First-principles data

With ωB97X-D3(BJ), we obtain for the transition state of the gas-phase abstraction RuCl4 + SiH3 → RuCl3 + SiH3Cl (quartet path) an imaginary-mode wavenumber (magnitude) of 92 cm^-1, a length of the additional Ru-Si bond between the two reactants of 2.50 Å, a Mayer bond order of the additional Ru–Si bond between the two reactants of 0.64, an overall charge on the first reactant's atoms by Hirshfeld (stockholder) partitioning of -0.11 e and a fragment spin population of reactant 1 of 3.03.
With rev-vdW-DF2, we obtain for the reaction CHOH* → CH* + OH* on Ir(111) precovered with 7.8 CH per nm² (surface cell area 1.03 nm²) a C–O distance in the transition state, breaking bond of 2.11 Å, a ν‡ (magnitude of the imaginary frequency, fixed slab) of 323 cm^-1, a net Bader charge on the adsorbate in the activated complex of -0.53 e and a ZPE(TS) − ZPE(reactant state) of -0.07 eV.
Calculations on intact adsorbed Hf(OMe)4 on hydroxylated monoclinic HfO2(-111), with 2.3 terminal OH and 2.3 bridging OH per nm² (coverage 0.76 per nm²) with r2SCAN on r2SCAN+rVV10 geometries (remark: a bond of the surface opens) yield a change in vacuum level on adsorption (after minus before) of -0.65 eV.
Calculations on an O atom (bonded to 4 In; 3.44 Å from the defect) at interstitial H (charge +1; as a hydroxyl; nearest metals Ga at 2.7 Å, In at 2.8 Å, In at 2.8 Å, In at 2.8 Å and Zn at 2.9 Å) in non-crystalline In–Ga–Zn oxide with [In]:[Ga]:[Zn] = 3:1:2 with DFT-r2SCAN (remark: such values missed their lab check; a learned potential made the glass; includes a lasting rearrangement of the glass) yield a ¹⁷O C_Q of 2.60 MHz and a quadrupolar asymmetry parameter η_Q of 0.36.
With RPBE//r2SCAN+rVV10, we obtain for the etch step (*Si)2(*SiF)Si• + Cl2(g) → (*Si)2(*SiF)SiCl + Cl(g) (the dangling bond taking Cl from Cl2) on mono-F-terminated Si(100)-(2×1) (one F bonded to each dimer atom) (1.18 nm² surface cell) (remark: not checked against measurements; other bonds change too; the path was followed in a higher electronic state) a product desorption energy of 1.35 eV.
Calculations on the gas-phase reaction NbBr → Nb + Br with a collision-limit estimate on ωB97M-V//PBE0-D3(BJ) (remark: not checked against measurements; spin-orbit coupling is treated only roughly) yield an upper-bound log10 k(p→∞) at 200 °C, with k in s⁻¹ of -25.8, an upper-bound log10 k(p→∞) at 300 °C, with k in s⁻¹ of -18.8 and an upper-bound log10 k(p→∞) at 400 °C, with k in s⁻¹ of -13.8.
Calculations on nitrogen incorporated at one aluminum lattice site in the surface plane of Al-terminated gamma-phase TiAl(110) (planes indexed using the cell with four atoms, the nitrogen atom shifts off its site when relaxed) with BEEF-vdW on rescaled rev-vdW-DF2 geometries (remark: the same calculation in rev-vdW-DF2 missed its lab check on pure metals) yield a N-on-Al defect formation energy E_f (chemical potentials: gas-phase NH3 − 3/2 H2 for N, elemental solid for Al) of 0.55 eV and an energy of the impurity at this site relative to the same kind of site 5.5 Å deep (negative means more stable here) of -0.54 eV.
With rev-vdW-DF2, we obtain for CCHCHO adsorbed on Co(0001) a d_min(C–Co), adsorbate C to surface Co of 1.84 Å, a d_min(O–Co), adsorbate O to surface Co of 1.95 Å, a d_max(C-C) within the adsorbate of 1.42 Å, a longest C-H bond length in the adsorbate of 1.10 Å and a d(C–O) in the adsorbate of 1.27 Å.
With harmonic transition-state theory on RPBE//rev-vdW-DF2, we obtain for Rh(PF3)3 dissociation into Rh(PF3)2 and PF3 on the Si-terminated (011) surface of MnP-type RhSi (lattice axes b < a < c) a base-10 logarithm of the forward reaction rate constant in s⁻¹ at 200 °C of 3.1, a base-10 logarithm of the forward reaction rate constant in s⁻¹ at 300 °C of 4.7, a base-10 logarithm of the forward reaction rate constant in s⁻¹ at 400 °C of 5.8 and a log10 of the reverse rate constant in s⁻¹ at 300 °C, per site at unit coverages of 3.8.
With PBE0-D3(BJ), we obtain for gaseous [AgBr]2 a molecular dipole moment of 0.00 D, a HOMO eigenvalue of -7.30 eV, a calculated ε_LUMO − ε_HOMO of 4.86 eV, an E_ZPE of 4.5 kJ mol⁻¹, a S°(298 K) of 374 J/(mol K) and a harmonic wavenumber of the most intense infrared absorption of 192 cm^-1.
Calculations on F on the C site in 4H-SiC (4H polytype, charge 0, spin 1/2, on the quasi-cubic site of C, about Cs symmetry, nucleus: C with 4 Si at 1.87 to 1.89 Å, 4.4 Å from the atom with the most spin, mean of 2 alike) with r2SCAN on HSE06 geometries yield a Voronoi atomic spin population ρ of 0.020 electrons.
With DFT-r2SCAN, we obtain for (111) cleavage through a layer of interstitial He in cubic Al (space group Fm-3m) (Γ_He = 3.63 nm⁻² (1 per 4 primitive 2D cells), cell charge q = 0, cut between atomic planes spaced by 2.30 Å, post-cleavage state with He on the geometry-optimized surface) a work function Φ (of the face with He) of 4.08 eV.
With HSE06 on r2SCAN geometries, we obtain for an O atom (bonded to 3 In; 3.23 Å from the defect) at an O vacancy (charge 0; the missing O was bonded to 1 In and 2 Ga; nearest metals In at 1.5 Å, Ga at 1.7 Å, Ga at 2.8 Å, Zn at 3.2 Å and Zn at 3.3 Å) in non-crystalline In–Ga–Zn oxide with [In]:[Ga]:[Zn] = 2:1:1 (remark: such values missed their lab check; a learned potential made the glass; the sign means little, as η is near 1) a ¹⁷O C_Q of 4.30 MHz.
With DFT-PBEsol, we obtain for perovskite SrTiO3 with 1 Ba for Sr in 4 formula units ((111) film clamped to the lattice of SrRuO3, space group Pm) (remark: not checked against measurements; for one orientation of the dopants) a strain energy referenced to the fully relaxed, stress-free cell of 2.1 meV per formula unit, a mean in-plane stress (positive for tension) of -1.4 GPa and an in-plane biaxial strain (tensile positive) of -0.45 %.
With HSE06 on r2SCAN geometries, we obtain for an O atom (bonded to 4 In; 3.75 Å from the defect) at an O vacancy (charge 0; the missing O was bonded to 2 In and 1 Ga; nearest metals In at 1.7 Å, In at 1.8 Å, Ga at 2.2 Å, In at 3.6 Å and Zn at 3.8 Å) in non-crystalline In–Ga–Zn oxide with [In]:[Ga]:[Zn] = 10:1:1 (remark: such values missed their lab check; a learned potential made the glass; it may ionize in a larger cell) a ¹⁷O C_Q of -2.41 MHz.
Calculations on the gas-phase ion-pair formation e⁻ + SiMeI3 → SiI3⁻ + CH3⁺ + e⁻ with ωB97M-V//ωB97X-D3(BJ) (remark: not checked against measurements) yield a thermodynamic threshold energy at 0 K of 10.08 eV.
Calculations on CH3CH(CH3)NC(CH3)NC(CH3)CH3(ads) → CH3CH(CH3)NC(CH3)NC(CH2)CH3(ads) + H(ads) on NiAl(110) with mixed Al/Ni termination with r2SCAN+rVV10//rev-vdW-DF2 (remark: not checked against measurements) yield a reaction energy with each species adsorbed separately of -0.32 eV.
With HSE06 (partly with r2SCAN force constants) + T-matrix and Boltzmann transport, we obtain for Nb on the Zn site in rhombohedral ZnInGaO4 (space group R3m) (ordered structure, charge state +3, phonon-carrier scattering neglected, defect concentration 1×10²⁰ cm⁻³, directionally averaged) (remark: the same calculation in r2SCAN missed its lab check on dopants that give free carriers; the defect's scattering is probably a little low; the real, disordered material conducts heat much less well) a κ_lat at 300 K with the defect modeled as a pure force-constant perturbation of 18.0 W/(m K).
With DD-r2SCAN, we obtain for Mo on the Al site in corundum (Al2O3) (energetically preferred configuration in each charge state) (remark: not checked against measurements) a charge-state -1 relaxation volume, Fermi level pinned to the valence band edge of 11.0 Å^3 and a relaxation volume in charge state -1 with the Fermi level at the conduction band minimum of 3.0 Å^3.
With transition-state theory on HSE06-D3(BJ)//r2SCAN+rVV10, we obtain for the reaction [C4H7O2]* + HfCl4 → Cl* + [C4H7O2]HfCl3 at a full inhibitor layer of butanoic acid (bound by nPrCOOH + NH2* → C4H7O2* + NH3; 4.3 per nm²), less one molecule per cell, on amorphous Si3N4 film surface with NH2 and NH site densities of 4.3 and 4.3 nm⁻², respectively (supercell area 1.16 nm², p_gas = 10 Pa) (remark: not checked against measurements; an unconfirmed saddle; its edge-sharing tetrahedra may be unusually reactive; one patch of a glass that a learned potential made; the slab has a lower form; with estimated vibrations) a common logarithm of the net per-site reaction rate in s⁻¹ at 150 °C, competition from other reactions ignored of -11.0, a common logarithm of the net per-site reaction rate in s⁻¹ at 250 °C, competition from other reactions ignored of -6.4 and a common logarithm of the net per-site reaction rate in s⁻¹ at 350 °C, competition from other reactions ignored of -3.9.
With B2GP-PLYP-D3(BJ)//ωB97X-D3(BJ), we obtain for dissociative electron capture by gaseous ClO2F to give ClO2 + F⁻ (remark: not checked against measurements) a thermodynamic threshold energy at 0 K of -1.36 eV.
Calculations on orthorhombic HfCoAs (space group Pnma) (DFT-r2SCAN optimised structure, b_0 < a_0 < c_0) with LAK + Boltzmann transport with a constant relaxation time (remark: the same calculation in r2SCAN missed its lab check on Hall coefficients for a constant mean free path; its Fermi surface is small, so slight doping could change this greatly) yield a low-field Hall coefficient R_0 for H ∥ a at T = 295 K of -314 ×10⁻¹⁰ m³/C, an ordinary R_H at 295 K (H ∥ b, low-field limit, negative if electron-like) of -4.61 ×10⁻¹⁰ m³/C, a R_H (ordinary, B → 0, B ∥ c, T = 295 K, negative if electron-like) of 178 ×10⁻¹⁰ m³/C and an ordinary Hall coefficient R_0 in the weak-field limit at 295 K, averaged over directions (negative for electron-like carriers) of -46.9 ×10⁻¹⁰ m³/C.
Calculations on single Bi atom on a freestanding h-BN sheet, one layer thick, with one N atom removed (at its adsorption site for approach from above) with r2SCAN+rVV10 yield a net Bader charge of Bi of 0.08 e, a Hirshfeld moment on Bi of 0.00 μB, a spin moment of the whole cell (N↑ − N↓) of 0 μB and a closest Bi–B distance of 2.31 Å.
With r2SCAN + spin-orbit coupling, we obtain for monoclinic PdBi (space group P21/c) (relaxed using the r2SCAN functional, a the shortest axis and b the longest) a mean Fermi velocity v_F of 5.61 ×10⁵ m/s.